{"formula": "Ga3Rh6ZrHf2", "sg": "Immm", "xc": "DFT-r2SCAN", "density of states within about 0.4 eV of the Fermi level [states/eV per atom]": 0.283, "highest zone-centre vibration of the computed cell [cm⁻¹]": 224.5, "energy of mixing from HfRh2Ga and ZrRh2Ga in the I4/mmm structure [meV/atom]": -0.123}
{"formula": "β-AlCo", "xc": "r²SCAN+rVV10", "density of states within about 0.4 eV of the Fermi level [states/eV per atom]": 0.429}
{"formula": "PtMn3As", "sg": "P-4m2", "xc": "HISS", "density of states within about 0.4 eV of the Fermi level [states/eV per atom]": 0.224, "largest spin moment on one atom [μB]": 4.669}
{"formula": "CoFe5Te6", "sg": "R-3", "xc": "DFT-HSE06", "density of states within about 0.4 eV of the Fermi level [states/eV per atom]": 0.272, "spin polarisation near the Fermi level [%]": 56.81, "largest spin moment on one atom [μB]": 3.504}
{"formula": "Zr3ZnO", "sg": "Pm-3m", "xc": "DFT-HSE06", "density of states within about 0.4 eV of the Fermi level [states/eV per atom]": 0.756, "highest zone-centre vibration of the computed cell [cm⁻¹]": 506.0}
{"formula": "ordered BaAuAgSn0.5Ge1.5", "sg": "C2", "xc": "DFT-PBEsol", "density of states within about 0.4 eV of the Fermi level [states/eV per atom]": 0.369, "shear modulus (Hill average) [GPa]": 33.54, "Young's modulus (Hill average) [GPa]": 86.58, "highest zone-centre vibration of the computed cell [cm⁻¹]": 203.5, "Poisson's ratio (Hill average)": 0.291, "longitudinal speed of sound in a polycrystal [km/s]": 3.594}
{"formula": "Pd3NiPt4Si4", "sg": "I-42m", "xc": "AM05", "density of states within about 0.4 eV of the Fermi level [states/eV per atom]": 0.184}
{"formula": "MoNb3", "sg": "C2/m", "xc": "DFT-HSE06", "density of states within about 0.4 eV of the Fermi level [states/eV per atom]": 0.764}
{"formula": "NiFeMn2", "sg": "Pmm2", "xc": "DFT-r2SCAN", "density of states within about 0.4 eV of the Fermi level [states/eV per atom]": 1.192, "highest zone-centre vibration of the computed cell [cm⁻¹]": 343.5, "energy of mixing from MnFe and MnNi in the Pmmn structure [meV/atom]": 8.105}
{"formula": "Ti3Al3Si2C4", "sg": "P-3m1", "xc": "DFT-HSE06", "density of states within about 0.4 eV of the Fermi level [states/eV per atom]": 0.186, "shear modulus (Hill average) [GPa]": 59.35, "Young's modulus (Hill average) [GPa]": 159.6, "elastic constant C11 [GPa]": 360.7, "elastic constant C12 [GPa]": 97.67, "elastic constant C13 [GPa]": 69.63}
{"formula": "CoRh5", "sg": "P4/mmm", "xc": "BLYP+SOC", "density of states within about 0.4 eV of the Fermi level [states/eV per atom]": 1.413, "largest spin moment on one atom [μB]": 1.431, "largest orbital moment on one atom, in size [μB]": 0.071}
{"formula": "InAl2Y6Mg3", "sg": "Immm", "xc": "DFT-r2SCAN", "density of states within about 0.4 eV of the Fermi level [states/eV per atom]": 0.574, "highest zone-centre vibration of the computed cell [cm⁻¹]": 253.2, "energy of mixing from MgY2Al and MgY2In in the Fm-3m structure [meV/atom]": -1.044}
{"formula": "ZnMgNi3W", "sg": "I4/mmm", "xc": "MS-B86bl", "density of states within about 0.4 eV of the Fermi level [states/eV per atom]": 0.529, "energy of mixing from WNi3Zn2 and WNi3Mg2 in the P4/mmm structure [meV/atom]": -19.24}
{"formula": "MoV4", "sg": "P-1", "xc": "WC", "density of states within about 0.4 eV of the Fermi level [states/eV per atom]": 1.344}
{"formula": "Sn2Ta", "sg": "I4/mcm", "xc": "sX-LDA", "density of states within about 0.4 eV of the Fermi level [states/eV per atom]": 0.496}
{"formula": "TaVIr6Al4", "sg": "I4/mmm", "xc": "vdW-DF-cx", "density of states within about 0.4 eV of the Fermi level [states/eV per atom]": 0.374}